Na5C4S2 (Cmcm, #63) (no spin) was studied in r2SCAN, where its bulk elastic modulus equals 62 GPa.
Si3H4 (I-42d, #122) was studied in r2SCAN, where its V/N equals 16 Å³ per atom.
Within r2SCAN+rVV10, CsCuHfTe3 (Cmcm, #63) is found to have a V/N of 32 Å³ per atom.
The (0001) facet of Al3BS6 (P63, #173) was studied in r2SCAN (remark: may be polar), where its surface energy equals 0.8 J m-2.
Within r2SCAN, BeHfO3 (R-3c) is found to have a r2SCAN full-QHA average linear CTE at 300 K of 2.7 ppm/K and a fraction of the positive contribution to thermal expansion canceled by modes with negative Grüneisen parameters at 300 K (r2SCAN) of 13 %.
TlCuZrSe3 (Cmcm, #63) was studied in r2SCAN, where its V/N equals 24 Å³ per atom.
The (101) facet of AuO (P42/mmc, #131) was studied in r2SCAN, where its WF equals 5.8 eV.
In4AsP3 (I-42m, #121) was studied in Boltzmann equation in r2SCAN+rVV10, where its lattice thermal conductivity anisotropy ratio κ_max/κ_min at 300 K (BTE, r2SCAN) equals 1.21, its smallest eigenvalue of the κL tensor at 300 K (r2SCAN-BTE) equals 29.67 W/m-K, its average frequency-normalised phonon linewidth at 300 K (Boltzmann transport, r2SCAN) equals 0.63 % and its mean phonon thermal conductivity κph at 300 K calculated using r2SCAN with van der Waals corrections equals 33.9 W/m-K.
Al5O3N3 (Pmm2) was studied in r2SCAN, where its ρ_calc equals 3.01 g/cc, its E_compound − E_competing phases equals 117 meV per atom and its cohesive energy (E_coh) equals 5.99 eV/atom.
Within r2SCAN+rVV10, K11Bi5O12 (Cm) is found to have a shear elastic modulus of 17 GPa and a Young's modulus of 43 GPa.
Cs4Pt3S5 (R-3c) was studied in HSE06, where its computed band-gap energy equals 2.8 eV.
Within strained cells' stresses (r2SCAN), SnGe2Si (I-42d, #122) is found to have a longitudinal elastic constant cl (input to AMSET) of 133 GPa.
RhIr2Sn3 (Amm2, #38) (spin-orbit: if heavy) was studied in Ziman's formula (on r2SCAN's electron-phonon coupling, with PBEsol's spin-orbit correction), where its r2SCAN phonon-limited temperature coefficient of resistivity α at 300 K with any correction for spin-orbit coupling equals 0.351 % per K.
Within r2SCAN+U, MgVO2 (R-3m) (temperature: 300) (remark: without scattering by spins) is found to have a maximum directional κL at 300 K from the r2SCAN+U phonon Boltzmann transport equation of 32.75 W/m-K, an average lattice thermal conductivity of the isotopically pure crystal at 300 K (BTE, r2SCAN+U) of 32.73 W/m-K, a lattice thermal conductivity along the a axis at 300 K from the Boltzmann transport equation with r2SCAN+U of 29.99 W/m-K, a lattice thermal conductivity along the b axis at 300 K (BTE, r2SCAN+U) of 29.99 W/m-K and a c-axis lattice thermal conductivity at 300 K from the Boltzmann transport equation with r2SCAN+U of 32.75 W/m-K.
Within r2SCAN, CuBS2 (I-42d, #122) is found to have an optical dielectric constant calculated with r2SCAN of 7.77.
Within r2SCAN+rVV10, PbSiF6 (C2/c, #15) is found to have a magnetic moment of 0.0 μ_B/atom.
Within time-dependent r2SCAN, Si3BC3N (R3m) is found to have an energy loss at the strongest EEL peak by time-dependent density functional theory of 23.7 eV.
K2CdZn2GeTe6 (C2/c, #15) was studied in r2SCAN, where its magnetic moment equals 0.0 μ_B/atom.
pyrochlore Y2Ti2O7 was studied in r2SCAN+rVV10, where its magnetic moment equals 0.0 μ_B/atom.
Within r2SCAN, the (201) facet of Pb2SnGeTe4 (Cm, #8) is found to have a surface energy of 0.2 J m-2.
Within PBEsol, BaAu5 (P6/mmm, #191) is found to have a magnetic moment of 0.0 μ_B/atom.
Within r2SCAN, Ti6NbCN6 (R3m, #160) is found to have a bulk elastic modulus of 295 GPa.
full-Heusler Fe2TaAl (Fm-3m) (temperature: 600, bands: hse06, doping: 21) was studied in Boltzmann transport at a constant relaxation time (r2SCAN's bands fitted to HSE06's, with spin-orbit coupling), where its Seebeck coefficient at 600 K and an electron concentration of 10²¹ cm⁻³ in the constant relaxation time approximation equals -111 uV/K, its conductivity mass for n-type doping of 10²¹ cm⁻³ at 600 K equals 0.93 m_0, its Fermi surface complexity factor at an electron concentration of 10²¹ cm⁻³ and 600 K equals 3.2, its n-type PF_max (600 K, τ = 10 fs) equals 37.4 μW/(cm K²), its doping-optimised n-type power factor along the most favourable axis at 600 K for a 10 fs scattering time equals 37.4 μW/(cm K²) and its peak σS² along the most favorable axis relative to σS² along the least favorable axis at equal n-type doping (600 K) equals 1.0.
Within HSE06, HfNb2O7 (C2/c, #15) (remark: without LO-TO splitting) is found to have a highest Γ-point phonon frequency of 962 cm⁻¹.